Calculated properties

[GGA-PBEsol] Ca3AuIn3Ge2 (space group P31m), neutral hydrogen in an interstitial position (H(i)), 27-atom simulation cell, with respect to the elemental phases: ΔEf = 0.35 eV
[optB88-vdW] Mg3RhAl3Si2 (space group P-62m) (remark: doubtful): mean density of states in a window of roughly ±0.2 eV centred on EF = 0.365 states/eV per atom
[GGA-PBEsol] HfAuAl (11-20) (space group P6_3/mmc), film thickness 6.7 Å: surface energy per unit area = 1.82 J m-2
[v2-sregTM] Ti2Mo2S7Te (space group P3m1), neutral sulfur vacancy (VS) (site 4 of 7), calculated in a cell of 36 atoms: mean density of states in a window of roughly ±0.4 eV centred on EF = 0.425 states/eV per atom, electron spin polarization in an energy window around EF = 12.72 %, largest local spin magnetic moment μ_spin = 0.464 Bohr magnetons